fluorine-terminated m-HfO2(001) with a bridging F density of 7.6 nm⁻², surface Hf atom (bonded to 4 O and 2 F, and to C of the adsorbate; 1.1 Å below the adsorbate-free surface's top heavy atom) beside intact adsorbed CO, θ = 0.95 nm⁻² by PBEsol ΔSCF on r2SCAN+rVV10 geometries (remark: its lab check passed, but had no case like this; one of several forms of this termination; the surface is metastable, as it has a lower form; less sure for a transition metal in a compound) -> Hf 4f7/2 chemical shift referenced to the substrate's own Hf 4f7/2 line 0.16 eV